Simulation summary

[optPBE-vdW] Nb6PdRh in Pm-3: density of states within about 0.4 eV of the Fermi level = 1.043 states/eV per atom, energy of mixing from Nb3Rh and Nb3Pd in the Pm-3n structure = -0.220 meV/atom
[HISS] Ga₆ScHf₂La₃ in No. 65: density of states within about 0.4 eV of the Fermi level = 0.543 states/eV per atom
[LDA] WNb₃O₈ in No. 221, +2.4% uniaxial strain along [111]: density of states within about 0.4 eV of the Fermi level = 1.074 states/eV per atom, energy relative to the unstrained cell = 2.555 meV/atom, uniaxial stress, positive in tension = 4.262 GPa
[r2SCAN+rVV10] VZr₅C₆ in No. 164: density of states within about 0.4 eV of the Fermi level = 0.250 states/eV per atom
[LAK] SnGaMn in No. 107, +1% biaxial strain in the (001) plane: density of states within about 0.4 eV of the Fermi level = 0.486 states/eV per atom, largest spin moment on one atom = 3.888 μB
[r2SCAN+D3(BJ)] 4H(a)-TaSe₂, -3% biaxial strain in the (0001) plane: density of states within about 0.4 eV of the Fermi level = 0.612 states/eV per atom, energy relative to the unstrained cell = 29.38 meV/atom, mean in-plane stress, positive in tension = -7.423 GPa
[r²SCAN] Ti₂ZrN in No. 12: density of states within about 0.4 eV of the Fermi level = 0.551 states/eV per atom
[HSE12] Ga₄Ta₃ in No. 71: density of states within about 0.4 eV of the Fermi level = 0.307 states/eV per atom
[LDA] La6N4TeS in C2/m: density of states within about 0.4 eV of the Fermi level = 0.211 states/eV per atom
[r2SCAN+SOC] Bi₂Sc₆PS₃ in No. 12: density of states within about 0.4 eV of the Fermi level = 0.429 states/eV per atom
[LDA] YAl3 in R-3m: density of states within about 0.4 eV of the Fermi level = 0.310 states/eV per atom
[GGA-PBEsol] Rh₂Mo₄Nb₅Ta in No. 139: density of states within about 0.4 eV of the Fermi level = 0.719 states/eV per atom, shear modulus (Hill average) = 74.39 GPa, Young's modulus (Hill average) = 201.9 GPa, highest zone-centre vibration of the computed cell = 259.9 cm⁻¹, energy of mixing from Ta3Mo2Rh and Nb3Mo2Rh in the P4/mmm structure = 1.771 meV/atom, Poisson's ratio (Hill average) = 0.357